Computed values

crystal  symmetry  theory  result
monazite-type lead(II) selenate  -  r²SCAN  electron mass parallel to the b-axis 0.46 m_0; effective mass of electrons along the crystallographic c axis 0.73 m_0; effective mass of electrons normal to the (100) plane 1.0 m_0
KAuS5  Ibam  r²SCAN  electron mass parallel to the b-axis 0.63 m_0; effective mass of electrons along the crystallographic c axis 0.85 m_0; electron effective mass along a 5.9 m_0
Ta9O21(PO4)  I-4  r²SCAN  m_e* (∥ ab) 1.6 m_0; effective mass of electrons along the crystallographic c axis 1.1 m_0
Rb3CeSc2S6  C2/m  r²SCAN+rVV10  electron mass parallel to the b-axis 0.74 m_0; effective electron mass at 12° to the a* axis 0.78 m_0; electron effective mass at 12° from the c axis 0.96 m_0
Na3Sr3AlAs4  P63mc  r²SCAN+rVV10  m_e* (∥ ab) 0.25 m_0; effective mass of electrons along the crystallographic c axis 0.29 m_0
Ca2FeIrO6 double perovskite  -  r²SCAN+U  electron effective mass along a direction 8° from [100] 3.4 m_0; electron effective mass m_e* at 8° from the (001) normal 9.7 m_0; electron mass parallel to the b-axis 17 m_0
Sb2O5  Cmcm  r²SCAN  effective mass of electrons along the crystallographic c axis 0.29 m_0; electron effective mass along a 0.34 m_0; electron mass parallel to the b-axis 0.38 m_0
Ba(N3)Cl  P21/m  r²SCAN  electron effective mass along a direction 2° from [100] 0.66 m_0; electron mass parallel to the b-axis 1.1 m_0; electron effective mass m_e* at 2° from the (001) normal 2.1 m_0
SrBiNbO6  P-31c  r²SCAN  m_e* (∥ ab) 0.52 m_0
Sr14Sn3As12  R3  r²SCAN+rVV10  m_e* (∥ ab) 2.6 m_0; effective mass of electrons along the crystallographic c axis 1.6 m_0
La3AuSiSe7  P63  r²SCAN+rVV10  m_e* (∥ ab) 0.98 m_0; effective mass of electrons along the crystallographic c axis 0.78 m_0
WMoTe3Se  P3m1  r²SCAN+rVV10  m_e* (∥ ab) 0.45 m_0
Ba4In2O7  Cmcm  r²SCAN+rVV10  effective mass of electrons along the crystallographic c axis 0.41 m_0; electron effective mass along a 0.41 m_0; electron mass parallel to the b-axis 0.65 m_0
K2ZnTe2  Ibam  r²SCAN+rVV10  electron mass parallel to the b-axis 0.55 m_0; electron effective mass along a 0.81 m_0; effective mass of electrons along the crystallographic c axis 2.2 m_0
KTl2BiCl6  R3  r²SCAN+rVV10  m_e* (∥ ab) 1.6 m_0; effective mass of electrons along the crystallographic c axis 1.0 m_0
alpha-anhydrous cadmium sulfate  Pmn21  r²SCAN  electron effective mass along a 0.41 m_0; electron mass parallel to the b-axis 0.47 m_0; effective mass of electrons along the crystallographic c axis 0.47 m_0
Cs4K2CuSi2O8  P42/mnm  r²SCAN  effective mass of electrons along the crystallographic c axis 15 m_0
C22H8F14N2O4  P-1  r²SCAN+rVV10  electron effective mass along a direction 3° from [100] 1.5 m_0; electron mass parallel to the b-axis 7.1 m_0
Tc2Br3F3  P2/c  r²SCAN+rVV10  electron effective mass at 2° from the c axis 29 m_0; effective electron mass at 2° to the a* axis 36 m_0
Zn3Fe2O7  Cmc21  r²SCAN+U  electron mass parallel to the b-axis 5.8 m_0; effective mass of electrons along the crystallographic c axis 6.1 m_0; electron effective mass along a 6.3 m_0
NaLi2CrCl6  C2/c  r²SCAN+U  electron effective mass along a 7.7 m_0; electron mass parallel to the b-axis 9.0 m_0
Fr3Rb2AtO6  C2/m  r²SCAN  electron mass 12° off the [10−1] direction 0.46 m_0; electron mass 12° off the [101] direction 0.54 m_0; electron mass parallel to the b-axis 0.58 m_0
C8H4N8  P21  r²SCAN+rVV10  electron effective mass along a direction 22° from [100] 9.9 m_0; electron mass parallel to the b-axis 11 m_0; electron effective mass along [101] 18 m_0
SrPH  R3m  r²SCAN  m_e* (∥ ab) 0.45 m_0; effective mass of electrons along the crystallographic c axis 0.35 m_0